First-principles data

ωB97M-V/SMD//B3LYP-D4 with 12 explicit outer waters run on aqueous-phase [CrO(O2)2(H2O)], roughly pentagonal pyramidal, singlet, ligand bound by 4 O; ligand, in any protonation state: peroxide finished: summed IAO partial charge of the outer waters = 0.21 e
ωB97M-V/SMD//B3LYP-D4 with 12 explicit outer waters run on [Ta(O2)3(H2O)2]⁻ in aqueous solution, dodecahedral, singlet, ligand bound by 6 O; ligand, in any protonation state: peroxide finished: summed IAO partial charge of the outer waters = -0.15 e
ωB97M-V/SMD//B3LYP-D4 with 12 explicit outer waters run on aqueous [Ge(H2PO4)2(OH)2(H2O)], trigonal bipyramidal, singlet, ligand bound by 2 phosphoryl O, protonated at phosphoryl O ×4; ligand, in any protonation state: phosphate (remark: a species may have a lower form) finished: summed IAO partial charge of the outer waters = 0.40 e
ωB97M-V/SMD//B3LYP-D4 with 12 explicit outer waters run on [In(C2H6O2)(H2O)5]3+ in water, octahedral, singlet, ligand bound by 1 alcohol OH, protonated at alcohol O and coordinated alcohol O; ligand, in any protonation state: ethylene glycol (remark: a species may have a lower form) finished: summed IAO partial charge of the outer waters = 0.86 e
ωB97M-V/SMD//B3LYP-D4 with 12 explicit outer waters run on aqueous [Ru(C3H5NO2S)(H2O)3]⁺, octahedral, doublet, ligand bound by 1 amine N, 1 carboxyl O and 1 thiol S; ligand, in any protonation state: L-cysteinate finished: summed IAO partial charge of the outer waters = 0.26 e
ωB97M-V/SMD//B3LYP-D4 with 12 explicit outer waters run on [Co(NH3)4(H2O)2]3+ in water, singlet state, octahedral geometry finished: summed IAO partial charge of the outer waters = 0.55 e
ωB97M-V/SMD//B3LYP-D4 with 12 explicit outer waters run on aqueous-phase [Cu(NO3)2(H2O)4], octahedral, doublet, ligand bound by 2 O; ligand, in any protonation state: nitrate finished: summed IAO partial charge of the outer waters = 0.30 e
ωB97M-V/SMD//B3LYP-D4 with 12 explicit outer waters run on aqueous-phase [Ni(C7H4O3)(H2O)4], octahedral, triplet, ligand bound by 1 carboxyl O and 1 phenolic O; ligand, in any protonation state: salicylate finished: summed IAO partial charge of the outer waters = 0.00 e
ωB97M-V/SMD//B3LYP-D4 with 12 explicit outer waters run on aqueous [Mn(HO2)2(H2O)4], octahedral, sextet, ligand bound by 2 O, protonated at O ×2; ligand, in any protonation state: peroxide finished: summed IAO partial charge of the outer waters = 0.01 e
ωB97M-V/SMD//B3LYP-D4 with 12 explicit outer waters run on [Ga(CH4N2S)(H2O)5]3+ in water, octahedral, singlet, ligand bound by 1 S; ligand, in any protonation state: thiourea finished: summed IAO partial charge of the outer waters = 0.95 e
ωB97M-V/SMD//B3LYP-D4 with 12 explicit outer waters run on aqueous [Hg(NH3)(OH)(H2O)2]⁺, seesaw, singlet finished: summed IAO partial charge of the outer waters = 0.12 e
ωB97M-V/SMD//B3LYP-D4 with 12 explicit outer waters run on aqueous-phase [Zn(C4H4O5)(H2O)5], octahedral, singlet, ligand bound by 1 carboxyl O, protonated at alcohol O; ligand, in any protonation state: L-malate finished: summed IAO partial charge of the outer waters = -0.01 e
ωB97M-V/SMD//B3LYP-D4 with 12 explicit outer waters run on aqueous [Cr(C2H3N3)(H2O)5]³⁺, octahedral, quartet, ligand bound by 1 ring N, protonated at ring N; ligand, in any protonation state: 1,2,4-triazole finished: summed IAO partial charge of the outer waters = 0.91 e
ωB97M-V/SMD//B3LYP-D4 with 12 explicit outer waters run on aqueous [AsOCl(OH)]⁻, trigonal pyramidal, singlet finished: summed IAO partial charge of the outer waters = -0.23 e
ωB97M-V/SMD//B3LYP-D4 with 12 explicit outer waters run on aqueous-phase [Ca(C4H4O6)(H2O)5], dodecahedral, singlet, ligand bound by 2 alcohol OH and 1 carboxyl O, protonated at coordinated alcohol O ×2; ligand, in any protonation state: L-tartrate finished: summed IAO partial charge of the outer waters = 0.07 e
ωB97M-V/SMD//B3LYP-D4 with 12 explicit outer waters run on aqueous-phase [Cu(C6H4NO2)(H2O)], T-shaped, singlet, ligand bound by 1 carboxyl O and 1 ring N; ligand, in any protonation state: picolinate finished: summed IAO partial charge of the outer waters = -0.08 e
ωB97M-V/SMD//B3LYP-D4 with 12 explicit outer waters run on aqueous-phase [Zn(SO3)(H2O)5], octahedral, singlet, ligand bound by 1 O; ligand, in any protonation state: sulfite finished: summed IAO partial charge of the outer waters = 0.05 e
ωB97M-V/SMD//B3LYP-D4 with 12 explicit outer waters run on aqueous [MoO2(C2O4)(OH)(H2O)]⁻, octahedral, singlet, ligand bound by 2 carboxyl O; ligand, in any protonation state: oxalate finished: summed IAO partial charge of the outer waters = -0.09 e
ωB97M-V/SMD//B3LYP-D4 with 12 explicit outer waters run on [CeBr(H2O)8]2+ cation in aqueous media, tricapped trigonal prismatic, doublet finished: summed IAO partial charge of the outer waters = 0.51 e
ωB97M-V/SMD//B3LYP-D4 with 12 explicit outer waters run on aqueous [In(H3SiO4)2(H2O)4]⁺, octahedral, singlet, ligand bound by 2 O, protonated at O ×6; ligand, in any protonation state: silicate finished: summed IAO partial charge of the outer waters = 0.55 e
ωB97M-V/SMD//B3LYP-D4 with 12 explicit outer waters run on [Ni(CH3O3S)(H2O)5]+ (solvent: water), octahedral, triplet, ligand bound by 1 sulfuryl O; ligand, in any protonation state: methanesulfonate finished: summed IAO partial charge of the outer waters = 0.34 e
ωB97M-V/SMD//B3LYP-D4 with 12 explicit outer waters run on aqueous-phase [Mn(C2O4)(H2O)4], octahedral, sextet, ligand bound by 2 carboxyl O; ligand, in any protonation state: oxalate finished: summed IAO partial charge of the outer waters = 0.08 e
ωB97M-V/SMD//B3LYP-D4 with 12 explicit outer waters run on aqueous-phase [MoCl2(OH)(H2O)3], octahedral quartet, three unpaired electrons finished: summed IAO partial charge of the outer waters = 0.17 e
ωB97M-V/SMD//B3LYP-D4 with 12 explicit outer waters run on Ni(SO4)2(H2O)4²⁻ (aq), octahedral, triplet, ligand bound by 2 sulfuryl O; ligand, in any protonation state: sulfate (remark: a structure keeps a stray imaginary mode) finished: summed IAO partial charge of the outer waters = -0.36 e
ωB97M-V/SMD//B3LYP-D4 with 12 explicit outer waters run on aqueous-phase [Ta(CH3O3S)(OH)4(H2O)], octahedral, singlet, ligand bound by 1 sulfuryl O; ligand, in any protonation state: methanesulfonate finished: summed IAO partial charge of the outer waters = 0.24 e
ωB97M-V/SMD//B3LYP-D4 with 12 explicit outer waters run on [La(C2H3O2)(H2O)8]2+ cation in aqueous media, tricapped trigonal prismatic, singlet, ligand bound by 1 carboxyl O; ligand, in any protonation state: acetate finished: summed IAO partial charge of the outer waters = 0.43 e
ωB97M-V/SMD//B3LYP-D4 with 12 explicit outer waters run on [Zr(NO3)(OH)(H2O)5]2+ cation in aqueous media, dodecahedral, singlet, ligand bound by 2 O; ligand, in any protonation state: nitrate finished: summed IAO partial charge of the outer waters = 0.72 e
ωB97M-V/SMD//B3LYP-D4 with 12 explicit outer waters run on aqueous [Cu(C3H4N2)(OH)], linear, singlet, ligand bound by 1 ring N, protonated at ring N; ligand, in any protonation state: pyrazole finished: summed IAO partial charge of the outer waters = -0.12 e
ωB97M-V/SMD//B3LYP-D4 with 12 explicit outer waters run on AgCl3(H2O)²⁻ (aq), singlet with a tetrahedral ligand arrangement finished: summed IAO partial charge of the outer waters = -0.43 e
ωB97M-V/SMD//B3LYP-D4 with 12 explicit outer waters run on [Cu(CH5N)(H2O)3]+ (solvent: water), roughly seesaw, singlet, ligand bound by 1 amine N; ligand, in any protonation state: methylamine finished: summed IAO partial charge of the outer waters = 0.23 e
ωB97M-V/SMD//B3LYP-D4 with 12 explicit outer waters run on aqueous-phase [Co(CO3)(H2O)4], octahedral, quartet, ligand bound by 2 O; ligand, in any protonation state: carbonate finished: summed IAO partial charge of the outer waters = 0.09 e
ωB97M-V/SMD//B3LYP-D4 with 12 explicit outer waters run on [CrF4(H2O)2]⁻ in aqueous solution, octahedral quartet, three unpaired electrons finished: summed IAO partial charge of the outer waters = -0.10 e